Pt2MoW [P4/mmm] by GGA-PBEsol => bulk modulus 314 GPa
Ga2In3Sc3N8 [P2/m], -1.2% (010) biaxial strain by r²SCAN => static dielectric constant 54.9
TaVPd2 [P4mm] by GGA-PBEsol => volume 15.0 Å³/atom
W5Ta3 [Im-3m] by r²SCAN (remark: without LO-TO splitting) => highest zone-center phonon frequency 212 cm-1
AuMgRbSe2 [P2/c] by optB86b-vdW => formation energy -0.97 eV/atom
Ni4PdW [F-43m] by r²SCAN+rVV10 => formation energy -0.03 eV/atom
Cd3ZnSe4 [Amm2] by r²SCAN => calculated smallest direct gap 1.092 eV
hexagonal InNi3, +3% (11-20) biaxial strain by r²SCAN => density of states within about 0.2 eV of the Fermi level 0.908 states/eV per atom, spin polarisation near the Fermi level -58.37 %, largest spin moment on one atom 0.371 μB, energy relative to the unstrained cell 19.19 meV/atom, mean in-plane stress, positive in tension 7.762 GPa